Simulation summary

| Formula | Symmetry | Case | Theory | Result |
|---|---|---|---|---|
| ZrTiS4 | P21/m | - | r²SCAN | calculated band gap 0.76 eV |
| NbWMo<sub>2</sub>Se<sub>8</sub> | P3m1 | at 4 GPa | GFN1-xTB (tight binding) | atomic volume 17.8 Å3/atom |